DFT results

Q: What does HSE06 give for ordered K1.5Rb0.5AuP (Pm, no. 6)?
A: The atomic volume is 29.5 Å³ per atom.

Task: estimate the PBEsol result for WAgGa2 (P4/mmm, no. 123) (remark: without LO-TO splitting).
Answer: highest optical phonon frequency at Γ 222 1/cm

Q: What does r2SCAN give for LaNb2Al4 (I4/mmm, no. 139)?
A: The electronic DOS in a window of about ±0.2 eV centered on the Fermi energy is 0.817 states/eV per atom.

Q: What does r2SCAN give for CaPt2Sn (P4/mmm)?
A: The electronic DOS in a window of about ±0.2 eV centered on the Fermi energy is 0.406 states/eV per atom, the avg. Fermi velocity vF is 7.556 10⁵ m/s, the unscreened plasma energy averaged over polarisation directions is 6.493 eV, the intraband plasma energy for polarisation parallel to the basal plane is 5.827 eV, the ħω_p,c is 7.652 eV and the direction-averaged ρλ is 10.88 10⁻¹⁶ Ω m².